formula  space group  system  method  remark  formation energy [eV]
cubic Y4PdGa12  Im-3m  neutral Y-site vacancy (V_Y), 34-atom supercell, referenced to the pure elements  r2SCAN meta-GGA  doubtful  3.47
rhombohedral ZnSe  R3m  neutral Se-site vacancy (V_Se) (site 4 of 4), in the selenium-rich limit, using a cell of 32 atoms  DFT (PBEsol)  -  3.53
hexagonal BaMg6Zn4  P-6m2  neutral Mg-site vacancy (V_Mg) (11-fold site), 33-atom supercell, referenced to the pure elements  HSE06 hybrid DFT  doubtful: it includes the strain energy of another functional's geometry  1.27
monoclinic Na5GaGe2  P2_1/m  neutral Ge-site vacancy (V_Ge) (7-fold site), 32-atom supercell, referenced to the pure elements  r2SCAN meta-GGA  doubtful: a label or description may not fit the structure that was computed  1.70
hexagonal BaRh6Ge4  P-6m2  neutral Ge-site vacancy (V_Ge) (10-fold site), 33-atom supercell, referenced to the pure elements  r²SCAN+D3(BJ)-ATM  -  3.28
trigonal AlB3P2As2  P3m1  neutral As-site vacancy (V_As) (3-fold site), 32-atom supercell, referenced to the pure elements  HSE06 hybrid DFT  doubtful: it includes the strain energy of another functional's geometry  2.79
YCuSi  P63/mmc  neutral Cu vacancy, 24-atom cell, from the pure elements  DFT (PBEsol)  -  1.40
monoclinic ordered Sn0.4Ge0.3Si0.3  Cm  neutral Si-site vacancy (V_Si) (site 1 of 3), 30-atom supercell, referenced to the pure elements  DFT (PBEsol)  -  1.99
tetragonal Pd6AgSb  P4/mmm  neutral interstitial O (O_i), 32-atom supercell, referenced to the pure elements  r2SCAN meta-GGA  -  0.55
tetragonal Zr3PbO8  I-42m  neutral Zr-site vacancy (V_Zr) (8-fold site), 24-atom supercell, referenced to the pure elements  SevenNet-0+D3(BJ) (machine-learned potential)  -  14.75
monoclinic Cs3IrF6  C2/m  neutral Cs-site vacancy (V_Cs) (9-fold site), 30-atom supercell, referenced to the pure elements  r²SCAN+D3(BJ)-ATM  doubtful: it includes the strain energy of another functional's geometry  3.14
orthorhombic HfWMo2Si8  Cmmm  neutral interstitial H (H_i), 24-atom supercell, referenced to the pure elements  r2SCAN meta-GGA  -  0.49
hexagonal Mo5Ge3C  P6_3/mcm  neutral C-site vacancy (V_C), 36-atom supercell, referenced to the pure elements  HSE06 hybrid DFT  doubtful: it includes the strain energy of another functional's geometry  0.88
Ga3AlAs4  R3m  neutral Ga vacancy (site 6 of 6), 48-atom cell, from the pure elements  DFT (PBEsol)  doubtful  3.26
cubic ordered In0.875Al0.125  Fm-3m  neutral In-site vacancy (V_In) (next to 2 Al and 10 In), in the aluminum-rich limit, using a cell of 32 atoms  r2SCAN meta-GGA  doubtful  0.01
Ca3Ag2Al9  C2/m  neutral N interstitial, 28-atom cell, from the pure elements  DFT (PBEsol)  -  -0.93